monoclinic Ge2SiO6 [C2/c, No. 15], Sb-for-Ge substitution / DD-RSH-CAM / trap level Et − Ev (+1/0) 5.78 eV / trap depth Ec − Et (+1/0) 3.25 eV / trap level Et − Ev (0/-1) 5.86 eV / trap depth Ec − Et (0/-1) 3.17 eV
orthorhombic Sr4(CN2)N2 (100) [Pnma, No. 62], outermost layer Sr, subsurface N, N and Sr / DFT (r2SCAN) (remark: The ionisation energy lies outside the usual range, so it may be wrong) / surface LUMO depth below the bulk conduction band minimum 1.11 eV / isotropic surface stress f (tensile positive) 0.4 N/m
tetragonal ordered Ba0.5Sr0.5AgTeF [P4mm, No. 99], O-for-F substitution / DD-RSH-CAM / trap level Et − Ev (0/-1) 0.07 eV / trap depth Ec − Et (0/-1) 2.80 eV
Sr6YAl(BO3)6 [R-3], Li on Sr's site / r2SCAN with HSE06 band edges (remark: further charges may be stable) / trap level Et − Ev (0/-1) 1.69 eV / trap depth Ec − Et (0/-1) 5.13 eV